DFT results

Within HSE, PdO2 (space group P63mc) is found to have a calculated minimum direct band gap of 2.90 eV.
Within r²SCAN, La2Co5 (space group R-3m) is found to have a total magnetic moment per atom of 0.27 μ_B/atom.
Within r²SCAN, trigonal SrGdAu₂Ge₂ (space group No. 164) is found to have a total magnetic moment per atom of 0.00 μ_B/atom.
Within r²SCAN, tetragonal Sm₂O(O₂)₂ (space group No. 127) is found to have an E_form of -2.23 eV atom⁻¹.
Within GGA-PBE, MgMnO₃ ilmenite is found to have a total magnetic moment per atom of 0.00 μ_B/atom.
Within r²SCAN, monoclinic Fe₂Ga₂GeN₅ (space group No. 5) is found to have a largest site-resolved magnetic moment of 3.22 μB, a saturation magnetization of 0.00 T, a modulus of the electron spin polarization P(EF) of 0.0 % and a lowest energy among non-FM spin configurations, referenced to FM of -185 meV per magnetic atom.
hexagonal SrHg₃ (space group No. 194) was studied in r²SCAN, where its average volume per atom equals 27.2 Å^3/atom.
Within HSE, orthorhombic Cs₂NiSbAs (space group No. 40) is found to have a calculated minimum direct band gap of 1.65 eV.
rhombohedral BaPdCl₆ (space group No. 166) was studied in r2SCAN+rVV10, where its E_form equals -1.50 eV atom⁻¹.
Within GGA-PBE, HfPt3 (space group P63/mmc) is found to have a volumetric mass density of 19.28 g/cm^3, an E_hull (compound itself excluded from the hull) of 31 meV/atom, an atomization energy per atom of 6.80 eV atom⁻¹ and a density of states at the Fermi energy of 0.17 per eV per atom.
hexagonal Tb₃Hf₂B₁₀ (space group No. 191) was studied in GGA-PBE, where its average volume per atom equals 11.3 Å^3/atom.
Within r²SCAN, cubic BaPdGe (space group No. 198) is found to have a total magnetic moment per atom of 0.00 μ_B/atom.
Within r²SCAN, cubic Nd₄Zn₃Al (space group No. 229) (remark: 4f levels left out) is found to have a calculated bandgap of 0.00 eV.
Within r2SCAN+U, CdMnO2 (space group I-42d) is found to have a calculated bandgap of 0.20 eV.
Within HSE, orthorhombic LuCuS₂ (space group No. 62) is found to have a calculated bandgap of 2.71 eV.
Within r2SCAN+U, orthorhombic BaCo₂O₄ (space group No. 40) is found to have an average volume per atom of 15.6 Å^3/atom.